single gas-phase pair of neutral Be and Ti atoms, lowest electronic state found, relative to the separate atoms / scalar-relativistic MP2 (remark: not checked against measurements) / interaction energy at a separation of 0.7 Å: 89.62 eV / interaction energy at a separation of 0.8 Å: 53.93 eV / interaction energy at a separation of 0.9 Å: 32.28 eV / interaction energy at a separation of 1 Å: 19.60 eV / interaction energy at a separation of 1.1 Å: 12.30 eV / interaction energy at a separation of 1.2 Å: 8.091 eV
single gas-phase pair of neutral C and Y atoms, lowest electronic state found, relative to the separate atoms / scalar-relativistic MP2 (remark: not checked against measurements) / interaction energy at a separation of 0.9 Å: 64.61 eV / interaction energy at a separation of 1 Å: 37.78 eV / interaction energy at a separation of 1.1 Å: 21.97 eV / interaction energy at a separation of 1.2 Å: 11.52 eV / interaction energy at a separation of 1.3 Å: 5.479 eV / interaction energy at a separation of 1.4 Å: 1.727 eV
single gas-phase pair of neutral Mo and Cs atoms, lowest electronic state found, relative to the separate atoms / scalar-relativistic PBE0 (remark: not checked against measurements) / interaction energy at a separation of 0.8 Å: 653.7 eV / interaction energy at a separation of 0.9 Å: 418.6 eV / interaction energy at a separation of 1 Å: 276.3 eV / interaction energy at a separation of 1.1 Å: 184.6 eV / interaction energy at a separation of 1.2 Å: 124.2 eV / interaction energy at a separation of 1.3 Å: 84.33 eV
single gas-phase pair of neutral Rb and Cd atoms, lowest electronic state found, relative to the separate atoms / scalar-relativistic ωB97M-V (remark: not checked against measurements) / interaction energy at a separation of 0.7 Å: 895.2 eV / interaction energy at a separation of 0.8 Å: 547.0 eV / interaction energy at a separation of 0.9 Å: 335.0 eV / interaction energy at a separation of 1 Å: 210.5 eV / interaction energy at a separation of 1.1 Å: 136.6 eV / interaction energy at a separation of 1.2 Å: 91.25 eV
single gas-phase pair of neutral Li and Sr atoms, lowest electronic state found, relative to the separate atoms / scalar-relativistic CCSD(T) (remark: not checked against measurements) / interaction energy at a separation of 0.35 Å: 734.9 eV / interaction energy at a separation of 0.4 Å: 538.8 eV / interaction energy at a separation of 0.45 Å: 398.7 eV / interaction energy at a separation of 0.5 Å: 299.2 eV / interaction energy at a separation of 0.6 Å: 177.7 eV / interaction energy at a separation of 0.7 Å: 113.3 eV
an isolated pair of neutral Mn and Ga atoms, lowest electronic state found, relative to the separate atoms / scalar-relativistic CCSD(T) (remark: not checked against measurements; less sure, as one determinant describes the pair poorly) / interaction energy at a separation of 1.2 Å: 40.47 eV
single gas-phase pair of neutral Zr and Sb atoms, lowest electronic state found, relative to the separate atoms / scalar-relativistic LDA (remark: not checked against measurements) / interaction energy at a separation of 1.4 Å: 47.47 eV / interaction energy at a separation of 1.5 Å: 31.32 eV / interaction energy at a separation of 1.6 Å: 20.52 eV / interaction energy at a separation of 1.8 Å: 6.902 eV / interaction energy at a separation of 2 Å: -0.023 eV / interaction energy at a separation of 2.2 Å: -3.131 eV
single gas-phase pair of neutral Kr and Ba atoms, lowest electronic state found, relative to the separate atoms / scalar-relativistic MP2 (remark: not checked against measurements) / interaction energy at a separation of 0.9 Å: 391.7 eV / interaction energy at a separation of 1 Å: 265.7 eV / interaction energy at a separation of 1.1 Å: 186.1 eV / interaction energy at a separation of 1.2 Å: 132.7 eV / interaction energy at a separation of 1.3 Å: 94.92 eV / interaction energy at a separation of 1.4 Å: 68.77 eV
single gas-phase pair of neutral Cl and Pb atoms, lowest electronic state found, relative to the separate atoms / scalar-relativistic ωB97M-V (remark: not checked against measurements; lacks spin-orbit coupling, which matters here) / interaction energy at a separation of 1 Å: 167.1 eV / interaction energy at a separation of 1.1 Å: 110.7 eV / interaction energy at a separation of 1.2 Å: 74.07 eV / interaction energy at a separation of 1.3 Å: 49.34 eV / interaction energy at a separation of 1.4 Å: 32.29 eV / interaction energy at a separation of 1.5 Å: 20.47 eV
an isolated pair of neutral As and Sn atoms, lowest electronic state found, relative to the separate atoms / scalar-relativistic ωB97M-V (remark: not checked against measurements) / interaction energy at a separation of 1.3 Å: 47.54 eV / interaction energy at a separation of 1.4 Å: 30.52 eV / interaction energy at a separation of 1.5 Å: 19.18 eV / interaction energy at a separation of 1.6 Å: 11.53 eV / interaction energy at a separation of 1.8 Å: 2.902 eV / interaction energy at a separation of 2 Å: -0.755 eV
isolated neutral Co–Co diatomic system, lowest electronic state found, relative to the separate atoms / scalar-relativistic MP2 (remark: not checked against measurements) / interaction energy at a separation of 0.6 Å: 588.7 eV / interaction energy at a separation of 0.7 Å: 321.6 eV / interaction energy at a separation of 0.8 Å: 183.8 eV / interaction energy at a separation of 0.9 Å: 105.6 eV / interaction energy at a separation of 1 Å: 59.37 eV / interaction energy at a separation of 2 Å: -0.975 eV
single gas-phase pair of neutral B and As atoms, lowest electronic state found, relative to the separate atoms / scalar-relativistic ωB97M-V (remark: not checked against measurements) / interaction energy at a separation of 0.35 Å: 972.6 eV / interaction energy at a separation of 0.4 Å: 699.8 eV / interaction energy at a separation of 0.45 Å: 502.7 eV / interaction energy at a separation of 0.5 Å: 364.7 eV / interaction energy at a separation of 0.6 Å: 201.7 eV / interaction energy at a separation of 0.7 Å: 119.1 eV
single gas-phase pair of neutral Y and Tc atoms, lowest electronic state found, relative to the separate atoms / scalar-relativistic Hartree-Fock (remark: not checked against measurements) / interaction energy at a separation of 1.3 Å: 46.81 eV / interaction energy at a separation of 1.4 Å: 29.65 eV / interaction energy at a separation of 1.5 Å: 18.98 eV / interaction energy at a separation of 1.6 Å: 12.13 eV / interaction energy at a separation of 1.8 Å: 5.341 eV / interaction energy at a separation of 2 Å: 2.583 eV
single gas-phase pair of neutral Ne and Te atoms, lowest electronic state found, relative to the separate atoms / scalar-relativistic Hartree-Fock (remark: not checked against measurements) / interaction energy at a separation of 3 Å: 0.137 eV / interaction energy at a separation of 3.25 Å: 0.062 eV
single gas-phase pair of neutral Co and Pt atoms, lowest electronic state found, relative to the separate atoms / scalar-relativistic CCSD(T) (remark: not checked against measurements; lacks spin-orbit coupling, which matters here) / interaction energy at a separation of 1 Å: 149.0 eV / interaction energy at a separation of 1.1 Å: 91.06 eV / interaction energy at a separation of 1.2 Å: 55.84 eV / interaction energy at a separation of 1.3 Å: 34.01 eV / interaction energy at a separation of 1.4 Å: 20.30 eV
single gas-phase pair of neutral Mo and Pb atoms, lowest electronic state found, relative to the separate atoms / scalar-relativistic ωB97M-V (remark: not checked against measurements) / interaction energy at a separation of 0.4 Å: 7850.8 eV / interaction energy at a separation of 0.45 Å: 5485.6 eV / interaction energy at a separation of 0.5 Å: 3935.1 eV / interaction energy at a separation of 0.6 Å: 2176.7 eV / interaction energy at a separation of 0.7 Å: 1271.4 eV / interaction energy at a separation of 0.8 Å: 756.3 eV
an isolated pair of neutral Ca and Sr atoms, lowest electronic state found, relative to the separate atoms / scalar-relativistic CCSD(T) (remark: not checked against measurements) / interaction energy at a separation of 2.6 Å: 2.752 eV / interaction energy at a separation of 2.8 Å: 2.279 eV / interaction energy at a separation of 3 Å: 1.427 eV / interaction energy at a separation of 3.25 Å: 0.751 eV / interaction energy at a separation of 3.5 Å: 0.341 eV / interaction energy at a separation of 3.75 Å: 0.110 eV
single gas-phase pair of neutral N and Bi atoms, lowest electronic state found, relative to the separate atoms / scalar-relativistic PBE0 (remark: not checked against measurements) / interaction energy at a separation of 0.2 Å: 9174.3 eV / interaction energy at a separation of 0.25 Å: 5725.4 eV / interaction energy at a separation of 0.3 Å: 3729.4 eV / interaction energy at a separation of 0.35 Å: 2525.3 eV / interaction energy at a separation of 0.4 Å: 1777.4 eV / interaction energy at a separation of 0.45 Å: 1288.1 eV
single gas-phase pair of neutral Be and Mn atoms, lowest electronic state found, relative to the separate atoms / scalar-relativistic LDA (remark: not checked against measurements) / interaction energy at a separation of 0.35 Å: 612.8 eV / interaction energy at a separation of 0.4 Å: 434.2 eV / interaction energy at a separation of 0.45 Å: 318.2 eV / interaction energy at a separation of 0.5 Å: 238.6 eV / interaction energy at a separation of 0.6 Å: 137.3 eV / interaction energy at a separation of 0.7 Å: 78.45 eV
single gas-phase pair of neutral Nb and Tl atoms, lowest electronic state found, relative to the separate atoms / scalar-relativistic r²SCAN (remark: not checked against measurements; lacks spin-orbit coupling, which matters here) / interaction energy at a separation of 1.1 Å: 182.1 eV / interaction energy at a separation of 1.2 Å: 120.5 eV / interaction energy at a separation of 1.3 Å: 81.01 eV / interaction energy at a separation of 1.4 Å: 54.64 eV / interaction energy at a separation of 1.5 Å: 36.86 eV / interaction energy at a separation of 1.6 Å: 24.77 eV
isolated neutral Pd–Pd diatomic system, lowest electronic state found, relative to the separate atoms / scalar-relativistic Hartree-Fock (remark: not checked against measurements) / interaction energy at a separation of 1.4 Å: 38.42 eV / interaction energy at a separation of 1.5 Å: 25.04 eV / interaction energy at a separation of 1.6 Å: 16.42 eV / interaction energy at a separation of 1.8 Å: 7.075 eV / interaction energy at a separation of 2 Å: 2.798 eV / interaction energy at a separation of 2.2 Å: 0.863 eV
an isolated pair of neutral K and Mn atoms, lowest electronic state found, relative to the separate atoms / scalar-relativistic PBE0 (remark: not checked against measurements) / interaction energy at a separation of 1.8 Å: 4.301 eV / interaction energy at a separation of 2 Å: 2.643 eV / interaction energy at a separation of 2.2 Å: 1.705 eV / interaction energy at a separation of 2.4 Å: 1.110 eV / interaction energy at a separation of 2.6 Å: 0.726 eV / interaction energy at a separation of 2.8 Å: 0.458 eV
single gas-phase pair of neutral N and As atoms, lowest electronic state found, relative to the separate atoms / scalar-relativistic Hartree-Fock (remark: not checked against measurements) / interaction energy at a separation of 0.9 Å: 63.23 eV / interaction energy at a separation of 1 Å: 36.45 eV / interaction energy at a separation of 1.1 Å: 19.74 eV / interaction energy at a separation of 1.2 Å: 9.766 eV / interaction energy at a separation of 1.3 Å: 4.135 eV / interaction energy at a separation of 1.4 Å: 1.248 eV
single gas-phase pair of neutral Nb and Sn atoms, lowest electronic state found, relative to the separate atoms / scalar-relativistic CCSD(T) (remark: not checked against measurements) / interaction energy at a separation of 1.8 Å: 7.872 eV / interaction energy at a separation of 2 Å: 1.784 eV / interaction energy at a separation of 2.2 Å: -0.766 eV / interaction energy at a separation of 2.4 Å: -1.661 eV